Computed values

- amorphous solid Ta60Al15C25, quenched from the melt: PBEsol (remark: a learned potential made the glass) shortest Al–Al nearest-neighbor distance 2.46 Å, d_min(Al–C) 1.98 Å, d_min(Al–Ta) 2.50 Å, shortest C–C nearest-neighbor distance 2.55 Å, d_min(C–Ta) 1.97 Å, shortest Ta–Ta nearest-neighbor distance 2.59 Å
- initially clean MgO(100) in which O is replaced by 2 Cl, 5.7 per square nanometre, recoil ejection of MgCl from the surface, outward-normal kick to the whole MgCl group incl. shared ligands, 5 Mg-Cl and 1 Cl-Mg bonds to the surface, Mg 1.42 Å below the highest atom, 1.41 nm² cell, 0 K, single trajectory at 7.92 eV recoil: r2SCAN molecular dynamics ejection angle from the surface normal as the MgCl2 clears the surface 38 deg, in-plane translational energy of MgCl2 on leaving the surface 0.39 eV, kinetic energy of MgCl2 in its center-of-mass frame as it clears the surface 0.71 eV, kinetic energy of the substrate when the MgCl2 group clears the surface 1.32 eV, displacement of the most displaced slab atom as the departing MgCl2 clears the surface 3.20 Å
- protolytic elimination of HCl from Ti(OH)3Cl + H2O to form Ti(OH)4 in the gas phase: ωB97X-D3(BJ) entropy change of the reaction at 298 K and 1 bar -5.4 J/(mol K), vibrational zero-point term in ΔrH -7.9 kJ/mol
- P42/nmc tetragonal ZrO2, Lu on 6.25% of cation sites, compensating O vacancies on 1.56% of O sites, film constrained in plane to the (111) net of the polar phase, biaxially strained by +2%, own lowest-energy orientation, alloy modeled by one Zr30Lu2O63 SQS: r2SCAN (remark: the same calculation in r2SCAN+rVV10 missed its lab check; the tetragonal cell has distorted in this method) total energy relative to the ferroelectric orthorhombic (Pca2_1) film 0.3 meV per formula unit
- P42/nmc tetragonal Hf0.5Zr0.5O2, Ba on 6.25% of cation sites, compensating O vacancies on 3.12% of O sites, film constrained in plane to the (111) net of the polar phase, biaxially strained by 0%, own lowest-energy orientation, alloy modeled by one Hf15Zr15Ba2O62 SQS: HSE06 on r2SCAN+rVV10 geometries (remark: not checked against measurements; the tetragonal cell is distorted, and is tetragonal only on average) calculated energy band gap (counting any defect levels) 5.5 eV
- hexagonal La2O3 in P-3m1, Cu(La), μ_tot(q = +1) = 1 μB, μ_tot(q = 0) = 0 μB: r2SCAN (remark: it has rearranged away from the named sites; the same atoms are lower as another defect; such energies were too low in their lab check) vertical emission energy for radiative electron capture at charge state +1 3.54 eV
- In-Ga-O in the amorphous phase (In:Ga at. ratio 2:1), In atom (bonded to 6 O; 2.51 Å from the defect) at interstitial H (charge -1; as a hydroxyl; nearest metals Ga at 2.3 Å, In at 2.4 Å, In at 2.5 Å, In at 2.7 Å and In at 2.8 Å): HSE06 on r2SCAN geometries (remark: such values missed their lab check, which had only other elements; a learned potential made the glass; it may ionize in a larger cell; metals trap two of the electrons, and in HSE06 such forms are almost never as stable as charge +1) quadrupole coupling constant C_Q of ¹¹⁵In 263 MHz
- clean NiO(100) surface, etch step *OH + *OH → *O + H2O(g) (H2O forming from OH and a neighbouring OH; once the site has reacted with 2 HBr), surface unit cell of 1.38 nm²: r2SCAN+rVV10 (remark: not checked against measurements; no Hubbard U; the initial surface may have a lower form) Ea 1.62 eV, transition-state energy relative to the adsorbed products 0.35 eV
- the reaction Cu(hfac)2(g) + 2 Zn(C2H5)2(g) → Cu(s) + 2 Zn(C2H5)(hfac)(g) + C2H4(g) + C2H6(g), hfac: hexafluoroacetylacetonate: ωB97M(2) with measured sublimation enthalpies (remark: the same calculation in ωB97M-V missed its lab check) reaction enthalpy ΔH at T = 298 K -2.57 eV
- 4H-SiC in P63mc, vanadium (V, which isn't a vacancy) on Si's site next to interstitial C, 4H polytype, charge +1, spin 1, on the quasi-cubic site of Si, about C3v symmetry: r2SCAN on HSE06 geometries (remark: the ground state is unsure) net spin magnetization summed over all C sites 0.95 electrons, net spin magnetization summed over all Si sites 0.20 electrons, net spin magnetization summed over all V sites 0.85 electrons
- beta-Ga2O3 in C2/m, Re(Ga), charge +3, spin 1/2, on the Ga site with 6 O at a mean 2.00 Å, about Cs symmetry, nucleus: Ga with 4 O at 1.81 to 1.94 Å, 3.53 Å from the atom with the most spin, mean of 2 alike: r2SCAN on HSE06 geometries e²qQ/h for ⁶⁹Ga 31.0 MHz, ∫(ρ↑ − ρ↓) dV over the atom's Voronoi cell 0.002 electrons
- N/Nb(110) with 6.5 N atoms nm⁻² adsorbed on the originally clean surface, surface unit cell of 0.92 nm²: r2SCAN+rVV10 (remark: a rebuilt layer, which a real surface needn't reach; from a provisional projection) mean ICOHP per N-Nb bond, added N with 5 Nb neighbors -3.94 eV, mean BO(N–Nb) by ICOBI, added N bonded to 5 Nb 0.55
- reaction Ni(CH2CHCH2)(Cp)* → Ni(CH2CHCH2)* + (Cp)* on Si-terminated NiSi2(111) precovered with 5.2 CH2CHCH2 per nm², 1.15 nm² surface supercell: harmonic transition-state theory on r2SCAN+rVV10//rev-vdW-DF2 (remark: the same calculation in rev-vdW-DF2 missed its lab check on clean surfaces' barriers; the surface itself rearranges; the layer rearranges into a lower form than its reference; counts from the reactant's rearranged layer; the top may be too high, as its layer is in a higher form than the reactant's; the search may have missed a lower arrangement of the layer; a lower path may have been missed; only an estimate, as no saddle converged; may be too fast, as any rise to the separated fragments isn't counted) 200 °C forward rate constant, log10(k/s⁻¹) -34.7, 300 °C forward rate constant, log10(k/s⁻¹) -26.4, 400 °C forward rate constant, log10(k/s⁻¹) -20.6
- gas-phase ion-pair formation e⁻ + Cu(OH)(iPr-amd) → Cu(iPr-amd)⁺ + OH⁻ + e⁻, iPr-amd: N,N'-diisopropylacetamidinato: ωB97M-V//ωB97X-D3(BJ) (remark: not checked against measurements) thermochemical onset at 0 K 8.15 eV
- SiHCl3 adsorbed on Si-terminated PtSi(011) (axes b < a < c) precovered with 3.8 CH2CHCH2 per nm², 1.58 nm² cell: r2SCAN+rVV10//rev-vdW-DF2 (remark: the same calculation in rev-vdW-DF2 missed its lab check on clean surfaces) ΔE_ads (negative for stable adsorption) -0.47 eV, change in adsorbate binding energy from the clean surface (positive = weakened, negative = strengthened) -0.05 eV
- initially bare GaN(10-10), after replacing 2 N by 3 O at 4.1 places per nm², reaction 2 N(surface) + 3/2 O2(g) → 3 O(surface) + N2(g), surface unit cell of 0.99 nm²: HSE06//r2SCAN+rVV10 (remark: not checked against measurements) integral reaction energy at this coverage, averaged from zero coverage -8.32 eV
- bare Si(100), with buckled dimers (p(2×2)), band of the rock of CH3 bonded to C (mixed with the rock of CH3 bonded to N; rock of CH2 bonded to C and N; the higher in wavenumber of 2 such; one mode per cell) at the reacting site after the step Hf(NEtMe)4 → Hf(NEtMe)3* + NEtMe*, 1.2 nm² cell: PBEsol (remark: not checked against measurements; the product may have lower forms) infrared intensity I⊥ (per cell, field perpendicular to the surface plane) 3.6 km/mol
- La-doped ferroelectric orthorhombic HfO2 (Pca2_1, 12.5% of cation sites) with charge-compensating vacancies on 3.12% of the O sites and the dopants successively filling adjacent cation planes perpendicular to the a axis, no external stress, supercell composition Hf28La4O62: HSE06 (remark: not checked against measurements) arithmetic mean of the Voigt and Reuss bulk moduli 203 GPa, Hill-averaged shear modulus 94 GPa
- SiMe3Cl adsorbed on hydroxylated monoclinic ZrO2(001), with 7.5 bridging OH per nm², coverage 0.93 per nm², reacted: split into SiC3H9 (on O) and Cl (on Zr), 1 Si-Cl bond opened: RPBE-D3//r2SCAN+rVV10 (remark: not checked against measurements; other products may be lower) adsorption energy of the reacted state relative to the gas-phase molecule (negative if exothermic) -0.88 eV
- α-cristobalite SiO2(101) surface with 4.9 single silanol groups per nm², band of the C-C stretch of CH bonded to two C and Hf (mixed with the bend of CH bonded to two C and Hf; 2 modes per cell) at the reacting site after the step O-H* + HfCp(NMe2)3 → O-Hf(C5H5)(NMe2)2* + HNMe2, 1.6 nm² supercell: PBEsol (remark: the product may have lower forms) bond length averaged over the stretching bonds 1.419 Å
- one Cl guest atom on suspended monolayer graphene with a V2 vacancy in which the 4 rim carbons are replaced by N: r2SCAN+rVV10 (remark: barely checked against measurements; a lower site may be missing) adsorption energy at the most favorable site (isolated-atom reference, positive if exothermic) 0.79 eV, deepest-site energy with respect to half a Cl2 molecule 0.50 eV, energy relative to an adatom on the pristine sheet, at its deepest site 0.10 eV
- reaction Al(hfac)(CH3)* → Al(hfac)* + CH3* on Rh(100), hfac: hexafluoroacetylacetonate: RPBE//rev-vdW-DF2 forward activation barrier from the adsorbed reactant 0.90 eV
- bulk ZnF2 in P42/mnm, etch reaction ZnF2(s) + CH3CN(g) → ZnF2(CH3CN)(g): r2SCAN+rVV10 energy change of the overall reaction per etched atom 2.16 eV
- an intermediate of the gas-phase ligand exchange YCp3 + AlCl3 → YCp2Cl + AlCpCl2, singlet, with both the old and the new bonds: ωB97X-D3(BJ) Y–C distance (bond broken in the reaction) 2.66 Å, Y–C Mayer BO (bond cleaved in the reaction) 0.49, Al–Cl distance (bond broken in the reaction) 2.22 Å, Al–Cl Mayer BO (bond cleaved in the reaction) 0.74, d(Y–Cl) for the bond formed by the reaction 2.67 Å, Mayer bond order of the Y–Cl bond formed in the reaction 0.49
- gas-phase dissociation Pt(vtms)(CO)2 → Pt(vtms)(CO) + CO, vtms: vinyltrimethylsilane: B2GP-PLYP-D3(BJ)//ωB97X-D3(BJ) (remark: not checked against measurements) ΔE_diss(0 K) 1.38 eV
- monolayer HfSSe on monolayer HfS2, S-Hf-Se from the bottom, in AbC BcA stacking, bottom-up stacking notation, uppercase anions, strained into a commensurate 1×1 cell: HSE06 on r2SCAN+rVV10 geometries (remark: not checked against measurements) calculated energy band gap 1.3 eV
- Ti-O bond-breaking reaction in wet etching of Ti silicate by aqueous HF (cluster model TiF3-OSi(OH)3), 3 added explicit waters, c(etchant) = 1 mol/L, via initial addition of the new group to the metal: ωB97M-V/C-PCM//B3LYP-D4 (remark: this method missed its lab check; the metal has fewer neighbors than in many solids, so may react far more easily than its film; the metal may hold too few waters; ωB97M-V's barriers on metals are below measured ones; forms with a further bridge, which can be much lower, were left out) Gibbs free energy barrier at 25 °C (largest rise from the reactants or any preceding minimum) 46.4 kJ/mol, log10 of the reaction rate per bond in 1/s from the Eyring equation at 25 °C with 1 M etchant 4.7
- InGaZnO4 (space group R3m) with 1.56% Se substitution on the O sublattice (7.7×10²⁰ cm⁻³), Ga and Zn in different layers, q = 0 dopant with periodic images, nearest neighbors 1 Ga and 3 Zn, r2SCAN lattice of the undoped host, site point group 3m, no SOC: r2SCAN (remark: not checked against measurements; another form is close in energy, and other methods may prefer it) no. of free carriers per dopant (host conduction or valence band) 0.00
- m-HfO2, Rh(Hf), charge +1, spin 1, about C1 symmetry, nucleus: Hf with 7 O at 2.02 to 2.30 Å, 3.45 Å from the atom with the most spin: HSE06 (remark: hardly checked against measurements for such a metal; the isotropic part lacks core polarization) ¹⁷⁷Hf HFC principal value Aii (lowest in magnitude) 3.48 MHz, intermediate-magnitude principal value of the ¹⁷⁷Hf hyperfine tensor 3.62 MHz, largest-magnitude principal value of the ¹⁷⁷Hf hyperfine tensor 5.25 MHz
- the aqueous cleavage of the Ge-Si bond of GeH2-Si on an edge of a ten-atom cage cut from silicon and capped with H, as on a (100) face, with Si elsewhere (a cluster model of SiGe) by water, 3 further explicit waters, in pure water, an alternative to the lowest path found, direct path with no adduct: LC-ωPBE-D3(BJ)/SMD//B3LYP-D4 (remark: this method missed its lab check; ωB97M-V's barriers for Ge and SiGe are far above those from measured etch rates) Gibbs free energy barrier at 25 °C (largest rise from the reactants or any preceding minimum) 194.0 kJ/mol
- hydroxylated α-Al2O3(0001) with a bridging OH density of 15.3 nm⁻², band of the antisymmetric Si-C stretch of CH3 bonded to Si (mixed with the Al-O stretch of OH bonded to two Al; rock of CH3 bonded to Si; 2 modes per cell) at the reacting site before the step O-SiMe3* + TiCl4 → O-TiCl3* + SiMe3Cl (earlier: SiMe3(NMe2) binds at O-H and loses NMe2 as HNMe2), 1.4 nm² supercell: r2SCAN+rVV10 (remark: such values missed their lab check in r2SCAN+rVV10) intensity-weighted centroid of the harmonic frequencies 666 cm⁻¹
- Zr(N(CH3)2)2 adsorbed on Al-terminated D023-ZrAl3(110): rev-vdW-DF2 nearest-neighbour Zr_ads–Al_surf distance 2.72 Å, nearest-neighbour N_ads–Al_surf distance 2.03 Å, longest intra-adsorbate Zr-N bond length 2.27 Å, longest intra-adsorbate C-N bond length 1.48 Å, internal Zr-C bond length of the adsorbate 2.78 Å